Computed values

MVS gives MgTaVO6 (space group No. 8) (remark: doubtful) a harmonic average of the effective mass of holes over crystal directions of 2.214 m0.
PBEsol predicts that GaAl4As2Sb3 (space group No. 119) (-1.5% biaxial strain in the (001) plane, other dimensions held) has a harmonic average of the effective mass of holes over crystal directions of 0.175 m0, an energy difference ΔE with respect to the unstrained lattice of 5.256 meV atom⁻¹ and a half-trace of the in-plane stress tensor (compression negative) of -2.136 GPa.
EV93 predicts that HfZr3S3Se5 (space group No. 8) has a harmonic average of the effective mass of holes over crystal directions of 0.316 m0.
PBEsol predicts that Li4Sr4As3P (space group No. 6) (at 3 GPa) has a harmonic average of the effective mass of holes over crystal directions of 0.318 m0.
rMS-RPBEl predicts that PbV2O6 (space group No. 162) has a harmonic average of the effective mass of holes over crystal directions of 0.609 m0.
revTPSS predicts that Sr2SiO4 (space group I4/mmm) has a harmonic average of the effective mass of holes over crystal directions of 1.144 m0.
r2SCAN gives Mg3Cd2HgTe6 (space group No. 8) a harmonic average of the effective mass of holes over crystal directions of 0.346 m0.
HSE06 predicts that ZrGe2Si3N8 (space group No. 9) (remark: doubtful) has a harmonic average of the effective mass of holes over crystal directions of 1.798 m0.
r2SCAN+D4 predicts that C6Al2Cl10N2S4 (space group P-1) (remark: doubtful) has a harmonic average of the effective mass of holes over crystal directions of 2.946 m0.
HSE06+D3(BJ) gives C2H10N2O5 (space group No. 18) (at 2 GPa) (remark: doubtful) a harmonic average of the effective mass of holes over crystal directions of 4.255 m0.
PBEsol+D3 gives CO2-III (space group Cmce) (-2.4% uniaxial strain along [100]) a harmonic average of the effective mass of holes over crystal directions of 2.507 m0.
PBEsol predicts that MgLa2ZrO6 (space group No. 148) (+1% biaxial strain in the (0001) plane) has a harmonic average of the effective mass of holes over crystal directions of 1.103 m0, a median ħω of optical transitions of 7.992 eV, an energy difference ΔE with respect to the unstrained lattice of 2.571 meV atom⁻¹ and a half-trace of the in-plane stress tensor (compression negative) of 3.416 GPa.
GLLB-SC predicts that CaTiF6 (space group Fm-3m) (remark: doubtful) has a harmonic average of the effective mass of holes over crystal directions of 1.884 m0.
PBEsol predicts that ScBiS3 (space group No. 161) (-1% biaxial strain in the (0001) plane) (remark: doubtful: two programs disagree under PBEsol) has a harmonic average of the effective mass of holes over crystal directions of 0.923 m0.
r2SCAN gives Ag3Ga2InSeS5 (space group P1) a harmonic average of the effective mass of holes over crystal directions of 0.447 m0.
HISS predicts that C9H11ClN2O (space group No. 2) (remark: doubtful) has a harmonic average of the effective mass of holes over crystal directions of 1.756 m0.
PBEsol predicts that In2Ge2O7 (space group Fd-3m) has a harmonic average of the effective mass of holes over crystal directions of 1.817 m0.
GLLB-SC predicts that orthorhombic I (space group Cmce) has a harmonic average of the effective mass of holes over crystal directions of 0.296 m0.
PBEsol gives NaCaInF6 (space group No. 143) (remark: doubtful) a harmonic average of the effective mass of holes over crystal directions of 5.731 m0.
TASK gives Ga4Al3Sb2As5 (space group Imm2) a harmonic average of the effective mass of holes over crystal directions of 0.221 m0.
PBEsol predicts that RbTaCl6 (space group No. 166) has a harmonic average of the effective mass of holes over crystal directions of 1.828 m0.
r2SCAN gives MgCdHg2Se4 (space group No. 160) (remark: doubtful: the gap is so narrow that the bands may be inverted) a harmonic average of the effective mass of holes over crystal directions of 0.086 m0.
AM05 predicts that Rb2K2Ag2AsP (space group No. 1) (P1 order with 67% unlike pairs) (remark: doubtful) has a harmonic average of the effective mass of holes over crystal directions of 2.526 m0.
rev-vdW-DF2 predicts that AlAsSiS (space group No. 156) (+0.5% biaxial strain in the (0001) plane) has a harmonic average of the effective mass of holes over crystal directions of 0.416 m0, a median ħω of optical transitions of 4.451 eV, an energy difference ΔE with respect to the unstrained lattice of 0.466 meV atom⁻¹ and a half-trace of the in-plane stress tensor (compression negative) of 0.681 GPa.